Computed values

1. bare Ru(0001), C atom (in C11H13Hf; bonded to 3 H and Hf, and to 3 Ru of the surface) of reacted HfCp2Me2 (split into C11H13Hf (on Ru) and CH3 (on Ru)), coverage 0.99 per nm²: r2SCAN ΔSCF on r2SCAN+rVV10 geometries (remark: not checked against measurements; other products may be lower) core-level C 1s binding-energy shift (relative to C bonded to 3 H and Hf in gaseous HfCp2Me2, after adding the adsorbate-free surface's work function) 1.53 eV, initial-state part of the C 1s shift (relative to C bonded to 3 H and Hf in gaseous HfCp2Me2, after adding the adsorbate-free surface's work function) 4.41 eV, final-state (screening) part of the C 1s shift (relative to C bonded to 3 H and Hf in gaseous HfCp2Me2, after adding the adsorbate-free surface's work function) -2.88 eV
2. GaN, W_Ga, in its lowest form at each charge: r²SCAN (remark: not checked against measurements) (3+/2+) thermodynamic transition level above the valence band edge 1.01 eV, pressure derivative of the (+3/+2) level position above the valence-band maximum -16 meV/GPa, pressure coefficient of the depth of the (+3/+2) charge transition level below the conduction band edge 52 meV/GPa
3. single Cu adatom on Cu(111) with a 3:1 Cu:Si mixed surface layer: r2SCAN+rVV10 (remark: the added element's arrangement is assumed) d_min(adatom–Cu) at the saddle point of the lowest-energy hopping path 2.30 Å, hTS of the easiest hop (zero at the clean surface's outermost atom) 1.81 Å, Bader charge in the transition state (TS) of the easiest hop 0.09 e, magnitude of the adatom's Hirshfeld spin moment at the transition state of the lowest-barrier hop 0.00 μ_B
4. Al(CH₃)Br₂ on Al/Sc-terminated Al₃Sc(111): r2SCAN+rVV10//rev-vdW-DF2 (remark: the same calculation in rev-vdW-DF2 missed its lab check; some starts fell apart, so it may be short-lived) binding energy to the surface (negative if bound) -1.97 eV, ΔE_form (ref. Al(s), HBr(g), CH₄(g), H₂(g)) -3.52 eV
5. Si, Taᵢ, charge 0, spin 1/2, about C3v symmetry, nucleus: Si with 4 Si at 2.35 to 2.36 Å, 6.09 Å from the atom with the most spin, mean of 6 alike: DD-PBE0 on HSE06 geometries (remark: sensitive to the k-mesh; the isotropic part lacks core polarization) A_iso(²⁹Si) -7.54 MHz, ²⁹Si dipolar hyperfine coupling T (A∥ = a_iso + 2T) -0.53 MHz
6. ligand substitution [Ga(H₂O)₆]³⁺ + C₃H₆NO₂⁻ → [Ga(C₃H₆NO₂)(H₂O)₄]²⁺ + 2 H₂O in water, ligand, in any protonation state: L-alaninate: ωB97M-V/SMD//B3LYP-D4 with 12 explicit outer waters plus a DLPNO-CCSD(T) correction found without them (remark: the same calculation in ωB97M-V/SMD missed its lab check; the method's mean absolute error on like measurements is 2.3 log units) common logarithm of the equilibrium binding constant at 25 °C 13.3
7. aqueous half-reaction [Cu(OH)3(H2O)] + e⁻ ⇌ [Cu(OH)3(H2O)]⁻: PBE0-D3(BJ)/SMD//B3LYP-D4 with no outer waters and a literature proton hydration energy (remark: the same calculation in ωB97M-V/SMD missed its lab check; the method's mean absolute error on like measurements is 0.38 V) standard-state reduction potential referenced to SHE 1.20 V
8. YAl₃N₄ in #8, Co_Y, an ordered alloy, with the pure elements as reservoirs: HSE06 (remark: a hybrid suits this metal reservoir poorly; not checked against measurements) defect formation energy E^f for a mid-gap Fermi level 2.24 eV, most stable charge state with the Fermi level at midgap 0.00 e, energy of formation for net charge +3 with the electron chemical potential at the VBM 1.09 eV, energy of formation for net charge +1 with the electron chemical potential at the VBM 1.66 eV, energy of formation for net charge 0 with the electron chemical potential at the VBM 2.24 eV, energy of formation for net charge -1 with the electron chemical potential at the VBM 4.18 eV
9. amorphous gallium-zinc oxide (1:5 Ga:Zn), O atom (bonded to 1 Ga and 2 Zn; 3.00 Å from the defect) at interstitial H (charge -1; as a hydroxyl; nearest metals Zn at 2.5 Å, Zn at 2.6 Å, Zn at 2.7 Å, Zn at 3.0 Å and Zn at 3.0 Å): LAK on r2SCAN geometries (remark: such values missed their lab check; a learned potential made the glass; it may ionize in a larger cell; metals trap two of the electrons, and in HSE06 such forms are almost never as stable as charge +1) C_Q (e²qQ/h) of ¹⁷O 4.42 MHz
10. BHF/Mo(321): optB88-vdW//rev-vdW-DF2 (remark: the same calculation in rev-vdW-DF2 missed its lab check) ΔEf (vs. BH₃(g), HF(g), H₂(g)) -3.06 eV
11. non-crystalline Si₃N₄ with 4.3 surface NH₂ and 4.3 surface NH per square nanometer, 1-hexene adsorbed, 1.16 nm² cell, gas at 10 Pa: transition-state theory on HSE06-D3(BJ)//r2SCAN+rVV10 (remark: not checked against measurements; one patch of a glass that a learned potential made; the slab has a lower form) log10 of the equilibrium site occupancy (fraction of sites) by the intact molecule at 250 °C, neglecting reactions -5.8
12. adsorption system of SiHCl₃ on hydroxylated ZrO₂(-111) (monoclinic phase), 4.5 bridging OH nm^-2, coverage 0.75 per nm², reacted: split into SiHCl2 (on O and Zr) and Cl (on Zr), 1 Si-Cl bond opened: HSE06-D3//r2SCAN+rVV10 (remark: not checked against measurements; other products may be lower) adsorption energy with surface reaction, referenced to the gas-phase molecule (exothermic negative) -2.64 eV
13. a-HfO₂ with an OH site density of 6.7 sites/nm², full inhibitor layer of pentanenitrile (bound by BuCN + H* → C5H10N*), 1.19 nm² cell, 3.3 molecules per nm²: r2SCAN+rVV10 (remark: one patch of a glass that a learned potential made; this layer may not form) mean carbon-hafnium bond length to the surface 2.64 Å, mean carbon-oxygen bond length to the surface 1.29 Å, mean nitrogen-hafnium bond length to the surface 2.26 Å, mean net Bader charge of the largest adsorbed fragment per molecule 0.56 e, shift in the slab cell's dipole moment on inhibitor coverage, relative to the uninhibited surface (positive end towards vacuum counted as positive) 0.41 e Å
14. ZnInGaO₄ in #160, Mg_In, ordered model, charge +1, no free-carrier scattering, 1e20 defects/cm³, averaged over directions: r2SCAN + T-matrix and Boltzmann transport (remark: this method missed its lab check on dopants that give free carriers; the defect's scattering is probably a little low; the real, disordered material conducts heat much less well; probably a little high, from the phonon mesh) lattice thermal conductivity reduction at room temperature 25 %, excess thermal resistivity at room temperature 14 m K/kW
15. (001)-oriented polar orthorhombic Hf₀.₅Zr₀.₅O₂ (space group Pca2_1) between short-circuited titanium-terminated TiN(111) electrodes, 8 cation planes thick, ordered alloy, rock-salt TiN strained to fit the film, abrupt single-domain model, polarization counted from cubic fluorite, with 1/2 N added for each outermost cation at its top interface, polarized away from the top interface, at the interface that the polarization points toward: r2SCAN+rVV10 (remark: not checked against measurements; the film became distorted at an interface; the film reconstructed here) film–electrode spacing, measured from the outermost cations to the first electrode plane 2.64 Å, buckling of the interfacial electrode plane 0.18 Å, Bader charge per unit area of the electrode half nearer the interface 5.91 e/nm², mean O Bader charge (outermost O sites of the film) -1.41 e, maximum O–cation rumpling at the film's termination (positive for O outward) 1.54 Å
16. polar o-Hf₀.₅Zr₀.₅O₂ with 6.25% of the cations replaced by Te, stress-free, one quasi-random Hf15Zr15Te2O64 cell: GGA-PBEsol (remark: not checked against measurements) mean electronic dielectric constant 5.50
17. gaseous YCl2(OEt)⁻, doublet, anion of: dichloro(ethoxo)yttrium: ωB97X-D3(BJ) zero point energy (ZPE) 1.942 eV
18. gaseous MoCl5(NH2), name: amidopentachloromolybdenum: ωB97X-D3(BJ) maximum Cl-Mo-N angle 162 °
19. a single Al adatom at an A step (with a square microfacet), with Co in every second site of its edge, of Al(111): GGA-PBEsol (remark: the same calculation in r2SCAN+rVV10 missed its lab check on barriers; a lower route may have been missed; the adatom is metastable, as it's lower once it enters or rearranges the surface; it may sink or react before it hops; probably depends on the cell's size; the clean slab's structure differs between functionals; the added element's arrangement is assumed) barrier to adatom hopping along the ascending step edge, on the lower terrace side 0.574 eV
20. first intermediate in the aqueous cleavage of the Si-N bond of Si(NHSiH3)(OH)2-NHSiH3 (a cluster model of silicon nitride) by acid hydrolysis with H3O⁺, 3 further explicit waters, etchant at 1 mol/L, associative path; at this point: adduct: B3LYP-D4/C-PCM Si–N(leaving group) distance 1.736 Å
21. wurtzite AlN with Mg replacing Al at the 180° domain wall on (21-30), an IDB* with a kink every 2½ cells, whose step moves those kinks, charge -1, one defect per 82 Å² of wall: HSE06 on r2SCAN+rVV10 geometries (remark: not checked against measurements; uncorrected for its images' field, which can attract the wall) Eb to the domain wall (positive if attractive) 0.069 eV, defect energy offset between the two domains, magnitude 0.000 eV
22. Si-terminated C54-TiSi₂(111) with one outermost-layer Si atom replaced by B, axes a < b < c: RPBE on rescaled rev-vdW-DF2 geometries (remark: the same calculation in rev-vdW-DF2 missed its lab check on pure metals; the clean surface is partly reconstructed) ΔE for host + BH₃(g) → host with B in place of one Si + 3/2 H₂(g) + Si(s) -0.04 eV, E_segr from a like site at 4.4 Å depth to this site (negative if exothermic) -0.61 eV
23. gas-phase dissociative ionization e⁻ + Pt(CO)2(NCMe) → Pt(CO)(NCMe) + CO⁺ + 2 e⁻, NCMe: acetonitrile: r2SCAN-D4//ωB97X-D3(BJ) (remark: not checked against measurements) 0 K thermochemical threshold energy 14.74 eV
24. gas-phase reaction Cu(thd) → Cu + thd, thd: 2,2,6,6-tetramethyl-3,5-heptanedionato: ωB97M-V//PBE0-D3(BJ) (remark: not checked against measurements) BDE_298 339.3 kJ mol⁻¹, reaction Gibbs free energy at 298 K and 1 bar 290 kJ mol⁻¹, reaction Gibbs free energy at 500 K and 1 bar 256 kJ mol⁻¹, reaction Gibbs free energy at 700 K and 1 bar 223 kJ mol⁻¹